First-principles data

| Formula | Symmetry | System | Method | Result |
|---|---|---|---|---|
| AuSb2F12 (001) | P-1 | F-terminated, with F and SbF beneath | r2SCAN+rVV10 | moment within spheres of topmost atoms (Au) 0.62 μB |
| CeMgTl | P-62m | (10-10) surface, ending in Ce over Tl | r²SCAN | moment within spheres of topmost atoms (Ce) 1.28 μB |
| Al5Co6Si (010) | Cmmm | Co2Al2-terminated, with Co2AlSi beneath | r²SCAN | moment within spheres of topmost atoms (Co) 0.99 μB |
| tetragonal perovskite monostrontium ruthenate (101) | I4/mcm | terminated by half a layer of Ru, with O beneath | r²SCAN | moment within spheres of topmost atoms (Ru) 0.46 μB |
| β-RbMnCl3·2H2O (001) | - | H-terminated, with Cl beneath | r2SCAN+U | moment within spheres of topmost atoms (Mn) 4.26 μB |
| Ru2CaBa3O9 (01-12) | P-3m1 | terminated by half a layer of O, with BaRu beneath | r²SCAN | moment within spheres of topmost atoms (Ru) 0.41 μB |
| Cr6LaS8 (01-12) | R-3 | terminated by half a layer of S, with Cr beneath | r²SCAN | moment within spheres of topmost atoms (Cr) 2.93 μB |
| β-potassium tetrafluoroargentate(II) | - | (010)-oriented surface, F-terminated, with K beneath | r²SCAN | moment within spheres of topmost atoms (Ag) 0.56 μB |